gas-phase dissociative ionization e⁻ + WOF4(OMe2) → WOF3(OMe2)⁺ + F + 2 e⁻ by PBE0-D3(BJ)//ωB97X-D3(BJ) (remark: not checked against measurements) -> reaction threshold energy from thermochemistry at 0 K 12.36 eV
tBuOH adsorbed on α-cristobalite SiO2(101) with 4.9 single silanols per nm², coverage 0.61 per nm², intact by r²SCAN+rVV10 -> substrate deformation energy E_def,sub 0.29 eV, molecular deformation energy on adsorption 0.02 eV, interaction energy of the strained adsorbate and surface in the distortion/interaction analysis -1.28 eV, nonlocal dispersion component of E_ads -0.21 eV
gas-phase ion-pair formation e⁻ + [GaH3]2 → GaH3⁺ (as loosely held pieces) + GaH3⁻ + e⁻ by B2GP-PLYP-D3(BJ)//ωB97X-D3(BJ) (remark: not checked against measurements) -> reaction threshold energy from thermochemistry at 0 K 10.98 eV
transition structure for formation of MoHCl3 and SiCl(CH3)3 via gas-phase ligand exchange of MoCl4 with SiH(CH3)3, triplet path by ωB97X-D3(BJ) -> breaking molybdenum–chlorine bond distance 2.34 angstrom, Mayer bond order of the scissile molybdenum–chlorine bond 0.73, breaking silicon–hydrogen bond distance 1.81 angstrom, Mayer bond order of the scissile silicon–hydrogen bond 0.30, incipient Mo–H bond distance 1.74 angstrom, MBO of the forming Mo–H bond 0.58
bare non-crystalline Al2O3, surface O atom (bonded to H and 2 Al; level with the adsorbate-free surface's top heavy atom) beside reacted HCl (split into Cl (on Al) and H (on O)), coverage 0.90 per nm² by r²SCAN+rVV10 (remark: one small patch, and a learned potential made the glass; other products may be lower) -> O-H bond distance 0.96 angstrom, d_min(O–Al) 1.83 angstrom, longest O-Al bond distance 1.90 angstrom
an O vacancy holding one H in amorphous InGaZnO4 of low density (5.24 g/cm³) by DD-PBE0 (remark: a learned potential made the glass; not checked against measurements; leaves out levels buried in the valence band; some of its traps are shallow in r2SCAN, and may ionise in a larger cell) -> standard deviation among sites of the filled Kohn-Sham defect level, charge state -1 0.42 eV
MoCl(ads) + H(ads) → Mo(ads) + HCl(ads) on Si-terminated tetragonal MoSi2(112) by r²SCAN+rVV10//rev-vdW-DF2 (remark: the same calculation in rev-vdW-DF2 missed its lab check; no saddle was found on the path) -> energy barrier of the proposed pathway from the isolated adsorbed reactants 2.57 eV
bare (0001) face of ruthenium, tetrakis(dimethylamido)hafnium adsorbed on a full inhibitor layer of hexafluoroacetylacetone (enol) (bound by Hhfac → C5HO2F6* + ½ H2; 2.5 per nm²), less one molecule per cell,, 1.57 nm² cell by transition-state theory on rev-vdW-DF2//r²SCAN+rVV10 (remark: not checked against measurements; with estimated vibrations) -> Arrhenius parameter E_a of molecular desorption at 250 °C 1.44 eV, base-10 logarithm of the rate constant for desorption of the intact molecule in s⁻¹ at 150 °C 6.4, base-10 logarithm of the rate constant for desorption of the intact molecule in s⁻¹ at 250 °C 9.7, base-10 logarithm of the rate constant for desorption of the intact molecule in s⁻¹ at 350 °C 11.9
diamond cubic Si in Fd-3m, interstitial Mn, net spin 4 μB at charge +1 and 3 μB at charge 0 by HSE06 + one-dimensional multiphonon theory (remark: the carrier changes its orbital on the way; from an extrapolated curve; near or past the s-wave limit, so it only shows fast capture; such values missed their lab check badly, and real capture can be far faster) -> electron capture cross-section σ_n at 300 K via direct multiphonon emission, defect charge q = +1 before capture 1.8e-13 cm², electron capture cross-section σ_n at 150 K via direct multiphonon emission, defect charge q = +1 before capture 1.9e-13 cm², electron capture cross-section σ_n at 450 K via direct multiphonon emission, defect charge q = +1 before capture 1.6e-13 cm², electron trapping coefficient at 300 K via direct multiphonon emission, trap charge state +1 prior to capture 3.6e-06 cm³/s, activation energy of the electron capture cross-section near 300 K, charge state +1 0.00 eV
bare W(110), reaction SiH2(NEt2)2 → SiH(NEt2)2* + H* (SiH2(NEt2)2 = bis(diethylamino)silane) at a full inhibitor layer of butanethiol (bound by BuSH → C4H9* + S* + ½ H2; 2.7 per nm²), less one molecule per cell,, 1.48 nm² cell by rev-vdW-DF2//r²SCAN+rVV10 (remark: not checked against measurements; an unconfirmed saddle) -> ΔE_TS (vs. separated reactants) -2.79 eV, transition-state destabilization by the inhibitor (positive if raised), inhibited minus uninhibited surface at their respective best sites 0.62 eV
Hg2Mg in I4/mmm, #139, r2SCAN structure by DFT (r2SCAN) -> ⟨v_F⟩ 12.7 ×10⁵ m/s
complexation of aqueous [WO2(OH)2(H2O)2] by H3PO4 to form [WO2(H2PO4)(OH)(H2O)2] with loss of H2O, ligand, in any protonation state: phosphate by ωB97M-V/SMD//B3LYP-D4 with no outer waters (remark: not checked against measurements, and ωB97M-V/SMD's mean absolute error on binding constants is 8.1 log units) -> log_10 K (25 °C) 2.8, standard molar Gibbs energy of reaction at 25 °C -15.9 kJ mol⁻¹
interstitial H in amorphous In-Ga-Zn oxide (In:Ga:Zn = 1:2:1), mean over sites by r²SCAN + transition-state theory (remark: a learned potential made the glass; not checked against measurements; in r2SCAN it would probably ionise first at some sites) -> log₁₀ Γ (Γ in s⁻¹), minimum-barrier H hop between metal sites, charge -1, T = 100 °C 1.8, log₁₀ Γ (Γ in s⁻¹), minimum-barrier H hop between metal sites, charge -1, T = 250 °C 5.0, log₁₀ Γ (Γ in s⁻¹), minimum-barrier H hop between metal sites, charge -1, T = 400 °C 6.8
amorphous In-Ga-Zn oxide (In:Ga:Zn = 2:1:2), O atom (bonded to 2 In and 2 Ga; 3.24 Å from the defect) at an O vacancy (charge +2; the missing O was bonded to 2 In, 1 Ga and 1 Zn; nearest metals Zn at 1.9 Å, Ga at 2.0 Å, In at 2.4 Å, In at 2.6 Å and Ga at 3.3 Å) by DFT (r2SCAN) (remark: such values missed their lab check; a learned potential made the glass) -> C_Q (e²qQ/h) of ¹⁷O 2.05 MHz, η_Q 0.81
the reaction O2* → 2 O* on Ir(111) precovered with 3.1 acac per nm², 1.61 nm² cell, acac: acetylacetonate by optB88-vdW//rev-vdW-DF2 (remark: the same calculation in rev-vdW-DF2 missed its lab check on clean surfaces' barriers; the layer has a lower arrangement that the search missed; the barrier may be far too high, as the path may not begin at the reactant's lowest pose; counts from the reactant's rearranged layer; the top may be too high, as its layer is in a higher form than the reactant's; the search may have missed a lower arrangement of the layer; the clean surface's cell may differ in width) -> coverage-induced shift of the transition-state energy from its clean-surface value, both relative to the gas phase 0.29 eV
4H-SiC, diffusion of Si-site Se via Si vacancies, path: the lowest for long-range travel within one plane, charge +1 by DD-r²SCAN (remark: a rival form or path lies close; the supercell may bias an open shell's anisotropy; not checked against measurements) -> dE_m/dε for in-plane biaxial strain, (001) plane (ε > 0 in tension) -342 meV/%, lowest (signed) strain coefficient of the migration energy among orientations, under uniaxial tension along [100] -193 meV/%, largest (most positive) strain coefficient of the migration energy among orientations, under uniaxial tension along [100] -31 meV/%
adsorbate-free Cu (110) facet, surface Cu atom (bonded to 11 Cu; 1.1 Å below the surface's top heavy atom; one of 12 alike) by PBEsol ΔSCF on r²SCAN+rVV10 geometries -> binding energy E_b of the copper 2p3/2 level with respect to the Fermi energy after calibration to one experimental line 932.71 eV, Cu 2p3/2 binding energy shift relative to the substrate peak -0.10 eV
Pca2_1 HfO2 (101) slab in vacuum (8 cation layers), polar axis c, with 1 NH3 taken up on each face per 36 Å² cell by r²SCAN+rVV10 (remark: not checked against measurements; it may have no barrier to the lower form; only metastable) -> interlayer separation Δz between cation planes 1 and 2 (plane 1 at the positive polar surface) 1.487 angstrom, interlayer separation Δz between cation planes 2 and 3 (plane 1 at the positive polar surface) 1.935 angstrom, interlayer separation Δz between cation planes 3 and 4 (plane 1 at the positive polar surface) 1.798 angstrom, interlayer separation Δz between cation planes 4 and 5 (plane 1 at the positive polar surface) 1.859 angstrom, interlayer separation Δz between cation planes 5 and 6 (plane 1 at the positive polar surface) 1.830 angstrom, interlayer separation Δz between cation planes 6 and 7 (plane 1 at the positive polar surface) 1.915 angstrom
a-InGaZnO (In:Ga:Zn = 1:1:4), O atom (bonded to 2 In and 1 Zn; 2.69 Å from the defect) at an O vacancy (charge +2; the missing O was bonded to 1 In, 1 Ga and 2 Zn; nearest metals Ga at 2.0 Å, Zn at 2.1 Å, Zn at 2.6 Å, In at 2.7 Å and Zn at 3.2 Å) by DFT (r2SCAN) (remark: not checked against measurements; a learned potential made the glass; includes a lasting rearrangement of the glass; without the cell's charged background, about 0.2 eV higher per unit of positive charge; with the core hole its sign may differ) -> initial-state O 1s core-level binding energy shift relative to the O average in the defect-free film -0.31 eV, O 1s binding energy shift without final-state effects, relative to the same atom in the absence of the defect 0.42 eV
(0001) LaF3, reaction La(Me2amd)* + F* + H(Me2amd)(g) → La(Me2amd)2* + HF(g) (Me2amd = N,N'-dimethylacetamidinate) at a top La atom (originally bonded to 9 F), 1.33 nm² cell by rev-vdW-DF2//r²SCAN+rVV10 (remark: not checked against measurements; a state may be metastable) -> reaction energy of the ligand's uptake 0.84 eV
bare Mo(110) versus amorphous SiO2 with 4.1 OH per nm², initial uptake of HfCl4 after the inhibitor acetylacetone (enol) (100 Pa; a layer with a one-molecule gap in each cell wherever it stays), precursor at 10 Pa by transition-state theory on optB88-vdW//r²SCAN+rVV10 (no better than guessing on published processes) (remark: r2SCAN+rVV10 missed its lab check on sticking probabilities; first steps on ideal surfaces, not a film's selectivity; one patch of a glass that a learned potential made; the limits are for a further step that takes 1 s or no time; the slab has a lower form; this approach missed its lab check on selectivity; uptake on Mo(110) may be too low) -> lower limit of log_10[R_uptake(Mo(110))/R_uptake(SiO2)] at 150 °C -1.6, lower limit of log_10[R_uptake(Mo(110))/R_uptake(SiO2)] at 250 °C -4.6, lower limit of log_10[R_uptake(Mo(110))/R_uptake(SiO2)] at 350 °C -6.5, upper limit of log10(R_Mo(110)/R_SiO2) for uptake at 150 °C 0.0, upper limit of log10(R_Mo(110)/R_SiO2) for uptake at 250 °C 0.0, upper limit of log10(R_Mo(110)/R_SiO2) for uptake at 350 °C 0.1
glassy Ga2O3, O atom (bonded to 3 Ga; 2.42 Å from the defect) at an O vacancy holding one H (charge +1; as H on metal; the missing O was bonded to 3 Ga; nearest metals Ga at 1.8 Å, Ga at 2.0 Å, Ga at 2.9 Å, Ga at 3.0 Å and Ga at 3.4 Å) by HSE06 on r²SCAN geometries (remark: such values missed their lab check; a learned potential made the glass) -> C_Q (e²qQ/h) of ¹⁷O 5.58 MHz
Li and In co-doped wurtzite ZnO (25% and 25% of cation sites, respectively), stress-free, one quasi-random Zn24Li12In12O48 cell by DFT (r2SCAN) (remark: not checked against measurements) -> static k value perpendicular to the c-axis at fixed strain 10.40, static k value along c at fixed strain 13.57
a-InGaZnO (In:Ga:Zn = 1:3:6), Zn atom (bonded to 4 O; 2.56 Å from the defect) at an O vacancy (charge 0; the missing O was bonded to 1 Ga and 2 Zn; nearest metals Ga at 1.5 Å, Zn at 1.6 Å, Zn at 2.6 Å, Ga at 2.9 Å and Zn at 3.7 Å) by DFT (r2SCAN) (remark: such values missed their lab check; a learned potential made the glass; includes a lasting rearrangement of the glass) -> zinc-67 quadrupolar coupling C_Q -32.7 MHz, η_Q 0.47
reaction ScCpCl* → ScCl* + (Cp)* on Al/Sc-terminated Al3Sc(111) by harmonic transition-state theory on r²SCAN+rVV10//rev-vdW-DF2 (remark: the same calculation in rev-vdW-DF2 missed its lab check on barriers; DFT didn't follow the whole path) -> 200 °C forward rate constant, log10(k/s⁻¹) -7.7, 300 °C forward rate constant, log10(k/s⁻¹) -4.1, 400 °C forward rate constant, log10(k/s⁻¹) -1.6, log₁₀(k_−1/s⁻¹), reverse step, per site with θ = 1 for each reacting adsorbate, T = 300 °C 5.5
atomic chlorine overlayer on the molybdenum (111) surface, 1.2 nm² cell by rev-vdW-DF2 -> electron work function at a surface coverage of 0.8 nm⁻² 4.32 eV, average Bader charge per adsorbate at a coverage of 0.8 nm⁻² -0.63 e, electron work function at a surface coverage of 3.3 nm⁻² 4.49 eV, average Bader charge per adsorbate at a coverage of 3.3 nm⁻² -0.62 e, electron work function at a surface coverage of 5.8 nm⁻² 4.70 eV, average Bader charge per adsorbate at a coverage of 5.8 nm⁻² -0.60 e
gas-phase ion-pair formation e⁻ + BMe2(AsH3) → BMe2⁻ + AsH3⁺ + e⁻ by r²SCAN-D4//ωB97X-D3(BJ) (remark: not checked against measurements; the neutral has a lower form) -> reaction threshold energy from thermochemistry at 0 K 10.42 eV
B2 HgCa by r²SCAN + Boltzmann transport with electron-phonon scattering (remark: this method missed its lab check on Hall coefficients for a constant mean free path; may not be converged) -> ordinary Hall coefficient for ω_cτ ≪ 1 at 295 K (R_H < 0 for electrons) 0.069 ×10⁻¹⁰ m³/C, μ_Hall (T = 295 K, e-ph scattering only) 0.66 cm2/V·s
Pca2_1 Hf0.5Zr0.5O2 (010) slab in vacuum (6 cation layers), polar axis c, Hf and Zr in alternate planes, with 4 H2O taken up on each face per 27 Å² cell by LDA on r²SCAN+rVV10 geometries (remark: not checked against measurements) -> E_rel w.r.t. monoclinic P21/c bulk and H2O(g) at 0 K -447.3 meV per cation, energy of the parent bulk crystal relative to the bulk monoclinic (P21/c) phase 43.3 meV per cation
SiHF2/NiSi(010) (Ni/Si-terminated, axis convention b < a < c) by rev-vdW-DF2 -> minimum Si-Si bond length between adsorbate and surface 2.37 angstrom, d_min(Si–Ni), adsorbate Si to surface Ni 2.43 angstrom, d_min(H–Ni), adsorbate H to surface Ni 1.58 angstrom, longest F–Si bond in the adsorbed species 1.62 angstrom, Si–H bond distance in the adsorbate 1.66 angstrom
dissociative attachment of a free electron to NiCl(OH) (gas phase, products Ni(OH)⁻ and Cl) by PBE0-D3(BJ)//ωB97X-D3(BJ) (remark: not checked against measurements; a ground state's spin is unsure) -> reaction threshold energy from thermochemistry at 0 K 3.17 eV
Ge on Ga's site near the interface of amorphous Al2O3 on amorphous InGa3Zn2O8, 2.1 Å into the amorphous InGa3Zn2O8 from interface 1 by TASK (remark: one site in one model; shallow levels aren't counted) -> stable defect charge from VBM to CBM of amorphous InGa3Zn2O8 1 e